First-principles data

Within r²SCAN, the (2-1-11) surface of Ti6O in P-31m is found to have a vacuum work function of 3.89 eV.
Within r²SCAN, the (116) surface of PrNi2Ge2 in I4/mmm (no spin) is found to have a vacuum work function of 3.82 eV.
Within r2SCAN+rVV10, the (103) surface of KCd2Sb2 in I4/mmm is found to have a vacuum work function of 3.76 eV.
The (510) face of Zr3Si in P4_2/n was studied in r²SCAN, where its vacuum work function equals 3.53 eV.